Simulation summary

ZrZn3 (Fm-3m) / GGA-PBE / bulk elastic modulus: 97 GPa
NbMo2 (P-3m1) / PET-OMat-S (machine-learned potential) / bulk elastic modulus: 226 GPa
SiGe (P3m1) / GGA-PBE / bulk elastic modulus: 75 GPa
MnFePtCo9 (P3m1) / MACE-MPA-0 (machine-learned potential) / bulk elastic modulus: 167 GPa
HfSn2GeO8 (P2/m) / MACE-MPA-0+D3(BJ) (machine-learned potential) / bulk elastic modulus: 195 GPa
RuCoAl2 (P4/mmm) / revPBE / bulk elastic modulus: 180 GPa
NbWV2O8 (P2/m) / PET-OMat-S (machine-learned potential) (remark: doubtful: it relaxed to a cell whose proportions differ from the given one's by over 8%) / bulk elastic modulus: 201 GPa
S (P3221) / SevenNet-0 (machine-learned potential) (remark: doubtful: it relaxed to a cell whose proportions differ from the given one's by over 8%) / bulk elastic modulus: 4 GPa [measured: S (orthorhombic, Fddd): bulk modulus = 7.7 GPa]